Computed values

At the r2SCAN+rVV10 level, a free-standing (-111) slab of monoclinic (P21/c) Hf0.5Zr0.5O2 with 3 cation layers (Hf and Zr ordered in alternating planes, 4 × (O → 2 F) per face per 44 Å² surface cell) (remark: not checked against measurements; the k-mesh can miss a band edge) shows a mean electron affinity χ of the two faces, referenced to the bulk conduction band minimum of 5.49 eV.